With GGA-PBEsol, we obtain for the (10-10) face of Ni2Ti (space group P6_3/mmc) (8.1-Å-thick slab) a surface energy γ of 2.44 J/m².
With MACE-MPA-0 (machine-learned potential), we obtain for ordered Cs0.5Rb0.5CdSb0.25As0.75 (space group I4mm) a K0 of 18 GPa.
Calculations on the (110) face of GaCu2Ti (space group Fm-3m) (8.4-Å-thick slab) with r2SCAN+D3(BJ)-ATM yield a work function of 4.70 eV.
Calculations on the (001) face of Pd5Pt2 (space group C2/m) (12.2-Å-thick slab) with HSE (remark: doubtful: it includes the strain energy of another functional's geometry) yield a surface energy γ of 1.60 J/m².
Calculations on the (100) surface of Au8InSn2 (space group C2/m) (22.1 Å film) with r²SCAN yield a near-Fermi-level density of states (DOS, window half-width ≈ 0.2 eV) of 0.335 states/eV per atom.
Calculations on the (11-20) face of CrMgRbF6 (space group P312) (10.5-Å-thick slab) with SevenNet-0 (machine-learned potential) yield a surface energy γ of 0.57 J/m².
Calculations on SrAg2GeSi (space group I4mm) with r²SCAN yield a heat of formation of -0.34 eV/atom.
With r²SCAN, we obtain for the (100) face of ordered Hf0.5Zr0.5AsS (space group Imm2) (3.6-Å-thick slab) an average nearest-neighbour interatomic distance of 2.410 Å, a vertical distance between the film's topmost and bottommost nuclei of 2.816 Å and a shortest interatomic distance d_min of 2.392 Å.